First-principles data

DFT (PBEsol) predicts that Cd_In (site 1 of 3) in In3AlO6 (indium aluminum oxide) (R3) (1/12 substitution) has a calculated largest eigenvalue gap in the neighborhood of the Fermi level of 1.625 eV and a calculated occupied-unoccupied gap of 0.000 eV.
r²SCANh predicts that Cd4HgS5 (cadmium mercury sulfide) (Cm) has a calculated largest eigenvalue gap in the neighborhood of the Fermi level of 1.470 eV and a calculated occupied-unoccupied gap of 1.470 eV.
DFT (PBE) predicts that In_Ti in pyrophanite (MnTiO3) (R-3) (1/8 substitution) has a calculated largest eigenvalue gap in the neighborhood of the Fermi level of 0.998 eV and a calculated occupied-unoccupied gap of 0.000 eV.
HSE06@PBE predicts that a neutral O vacancy (site 4 of 4) in HfZrO4 (Pc) (24-atom cell) has a calculated largest eigenvalue gap in the neighborhood of the Fermi level of 3.249 eV and a calculated occupied-unoccupied gap of 2.123 eV.
DFT (PBE) predicts that Ge_Ga (site 2 of 3) in Ga4AlB3N8 (Pmm2) (1/8 substitution) has a calculated largest eigenvalue gap in the neighborhood of the Fermi level of 2.538 eV and a calculated occupied-unoccupied gap of 0.000 eV.
hybrid DFT (HSE06) gives Ti_Nb in lithium niobite (LiNbO2) (+1% biaxial strain in the (0001) plane, 1/8 doping) (remark: doubtful: the moment doesn't fit the electron count, so bands are partly filled on this k-mesh) a calculated largest eigenvalue gap in the neighborhood of the Fermi level of 1.026 eV, a calculated occupied-unoccupied gap of 0.000 eV, a M_tot per cell of 0.778 μ_B and a maximum local spin moment of 0.313 μ_B.
HSEsol gives neutral Va_Se in Sc2O2Se (I4/mmm) (45 atoms/cell) a calculated largest eigenvalue gap in the neighborhood of the Fermi level of 1.782 eV and a calculated occupied-unoccupied gap of 0.000 eV.
DFT (r2SCAN) gives LiPF6 (R-3) a calculated largest eigenvalue gap in the neighborhood of the Fermi level of 9.225 eV and a calculated occupied-unoccupied gap of 9.225 eV.